DFT-HSE06 run on h-BN, (C_N–Si_B) defect complex, at the measured lattice, charge +1, spin 1/2, about Cs symmetry, nucleus: B with 2 N at 1.43 to 1.44 Å and 1 C at 1.51 Å, 1.51 Å from the atom with the most spin, mean of 2 alike (remark: in a test radical the isotropic part was over 25% off the all-electron value) finished: principal ¹¹B hyperfine value (smallest in size) = -15.6 MHz, principal ¹¹B hyperfine value (middle in size) = -21.3 MHz, principal ¹¹B hyperfine value (largest in size) = -23.8 MHz, core-polarization part of the isotropic ¹¹B hyperfine coupling = 0.06 MHz